## Ta6Nb5 (C2/m), (010) surface
r²SCAN+rVV10 results
WF: 4.82 eV

## Y4ZnSe3 (100) surface (I4/mmm)
r2SCAN results
WF: 3.14 eV

## FeB-type HfB (211) surface
PBEsol results
WF: 3.64 eV

## NdZnGa3 (110) surface (I4mm)
r2SCAN results
WF: 3.85 eV